First-principles data

N diffusion along the (10-11)[1-210] symmetric tilt grain boundary in hcp Ti
functional: RPBE
remark: the same calculation in r2SCAN missed its lab check
relative energy of substitutional N, referenced to the most stable N state there: 1.45 eV
energy of N in the interstitial position above its ground-state configuration there: 0.00 eV